Computed values

Formula & Case & Theory & Remark & Result \\
\hline
gas-phase reaction CH4 → CH3 + H & - & CCSD(T)//PBE0-D3(BJ) & - & ΔH$_{diss}$(298 K) of the bond 436.2 kJ/mol \\
gas-phase reaction SnBr → Sn + Br & - & r2SCAN-D4//PBE0-D3(BJ) & spin-orbit coupling is treated only roughly & ΔH$_{diss}$(298 K) of the bond 322.3 kJ/mol \\
gas-phase reaction YCl3(NMe3) → YCl3 + NMe3 & - & CCSD(T)//PBE0-D3(BJ) & not checked against measurements & ΔH$_{diss}$(298 K) of the bond 173.7 kJ/mol \\
gas-phase reaction GaMe2(acac) → GaMe2 + acac & acac: acetylacetonato & PBE0-D3(BJ) & not checked against measurements & ΔH$_{diss}$(298 K) of the bond 444.2 kJ/mol; ΔS of reaction at T = 298 K and p = 1 bar 211 J/(mol K) \\
gas-phase reaction Ru(thd)3 → Ru(thd)2 + thd & thd: 2,2,6,6-tetramethyl-3,5-heptanedionato & ωB97M(2)//PBE0-D3(BJ) & not checked against measurements & ΔH$_{diss}$(298 K) of the bond 373.7 kJ/mol \\
the gas-phase reaction CoCp(CO)(PEt3) → CoCp(PEt3) + CO & - & ωB97M(2)//PBE0-D3(BJ) & this method missed its lab check; the functionals disagree widely; far from the other functionals & ΔH$_{diss}$(298 K) of the bond 326.9 kJ/mol \\
gas-phase reaction GaCl2(NMe2) → GaCl2 + NMe2 & - & PBE0-D3(BJ) & not checked against measurements & ΔH$_{diss}$(298 K) of the bond 294.1 kJ/mol; ΔS of reaction at T = 298 K and p = 1 bar 189 J/(mol K) \\
gas-phase reaction MnCp(vtms)(CO)2 → MnCp(vtms)(CO) + CO & vtms: vinyltrimethylsilane & PBE0-D3(BJ) & this method missed its lab check; the functionals disagree widely & ΔH$_{diss}$(298 K) of the bond 132.6 kJ/mol; ΔS of reaction at T = 298 K and p = 1 bar 173 J/(mol K) \\
gas-phase reaction GeCp2 → GeCp + Cp & - & ωB97M(2)//PBE0-D3(BJ) & not checked against measurements & ΔH$_{diss}$(298 K) of the bond 286.0 kJ/mol \\
gas-phase reaction Sc(tBu)3 → Sc(tBu)2 + tBu & - & CCSD(T)//PBE0-D3(BJ) & not checked against measurements & ΔH$_{diss}$(298 K) of the bond 269.8 kJ/mol \\
gas-phase reaction SiCl(OH)3 → Si(OH)3 + Cl & - & ωB97M-V//PBE0-D3(BJ) & - & ΔH$_{diss}$(298 K) of the bond 503.0 kJ/mol; reaction free energy at 298 K and 1 bar 461 kJ/mol; reaction free energy at 500 K and 1 bar 432 kJ/mol; reaction free energy at 700 K and 1 bar 404 kJ/mol \\
the gas-phase reaction SiCl3(NC4H8) → SiCl3 + NC4H8 & NC4H8: pyrrolidino & PBE0-D3(BJ) & not checked against measurements & ΔH$_{diss}$(298 K) of the bond 380.2 kJ/mol; ΔS of reaction at T = 298 K and p = 1 bar 180 J/(mol K) \\
the gas-phase reaction InBr3(NH2Me) → InBr3 + MeNH2 & - & PBE0-D3(BJ) & this method missed its lab check & ΔH$_{diss}$(298 K) of the bond 125.5 kJ/mol; ΔS of reaction at T = 298 K and p = 1 bar 150 J/(mol K) \\
gas-phase reaction Ni(C2Me2)(CO)3 → Ni(C2Me2)(CO)2 + CO & C2Me2: 2-butyne & PBE0-D3(BJ) & this method missed its lab check & ΔH$_{diss}$(298 K) of the bond 41.5 kJ/mol; ΔS of reaction at T = 298 K and p = 1 bar 132 J/(mol K) \\
gas-phase reaction WCl5(CO) → WCl5 + CO & - & r2SCAN-D4//PBE0-D3(BJ) & this method missed its lab check; spin-orbit coupling is treated only roughly & ΔH$_{diss}$(298 K) of the bond 56.3 kJ/mol \\
gas-phase reaction GaCl2(NEtMe) → GaCl(NEtMe) + Cl & - & CCSD(T)//PBE0-D3(BJ) & not checked against measurements & ΔH$_{diss}$(298 K) of the bond 422.9 kJ/mol \\
gas-phase reaction Ru(C4H6)(CO)3 → Ru(CO)3 + butadiene & C4H6: butadiene & ωB97M-V//PBE0-D3(BJ) & not checked against measurements & ΔH$_{diss}$(298 K) of the bond 273.9 kJ/mol; reaction free energy at 298 K and 1 bar 213 kJ/mol; reaction free energy at 500 K and 1 bar 171 kJ/mol; reaction free energy at 700 K and 1 bar 129 kJ/mol \\
gas-phase reaction WOCl4(AsH3) → WOCl4 + AsH3 & - & ωB97M(2)//PBE0-D3(BJ) & this method missed its lab check & ΔH$_{diss}$(298 K) of the bond 38.2 kJ/mol \\
gas-phase reaction SiPh(OMe)3 → SiPh(OMe)2 + OMe & - & ωB97M-V//PBE0-D3(BJ) & not checked against measurements & ΔH$_{diss}$(298 K) of the bond 514.1 kJ/mol; reaction free energy at 298 K and 1 bar 461 kJ/mol; reaction free energy at 500 K and 1 bar 424 kJ/mol; reaction free energy at 700 K and 1 bar 387 kJ/mol \\
gas-phase reaction ZnCl2(NCMe) → ZnCl2 + MeCN & NCMe: acetonitrile & ωB97M-V//PBE0-D3(BJ) & not checked against measurements & ΔH$_{diss}$(298 K) of the bond 56.5 kJ/mol; reaction free energy at 298 K and 1 bar 29 kJ/mol; reaction free energy at 500 K and 1 bar 8 kJ/mol; reaction free energy at 700 K and 1 bar -13 kJ/mol \\
gas-phase reaction TiCl3I → TiCl2I + Cl & - & ωB97M-V//PBE0-D3(BJ) & unsure, as CCSD(T) disagrees & ΔH$_{diss}$(298 K) of the bond 350.7 kJ/mol; reaction free energy at 298 K and 1 bar 307 kJ/mol; reaction free energy at 500 K and 1 bar 278 kJ/mol; reaction free energy at 700 K and 1 bar 249 kJ/mol \\
gas-phase reaction Zr(iBu)Cl3 → ZrCl3 + iBu & - & CCSD(T)//PBE0-D3(BJ) & not checked against measurements & ΔH$_{diss}$(298 K) of the bond 286.5 kJ/mol \\
gas-phase reaction Te(SMe)2 → Te(SMe) + SMe & - & ωB97M(2)//PBE0-D3(BJ) & not checked against measurements & ΔH$_{diss}$(298 K) of the bond 210.4 kJ/mol \\
the gas-phase reaction CoCl(CO)4 → Co(CO)4 + Cl & - & PBE0-D3(BJ) & a ground state's spin is unsure & ΔH$_{diss}$(298 K) of the bond 236.6 kJ/mol; ΔS of reaction at T = 298 K and p = 1 bar 141 J/(mol K) \\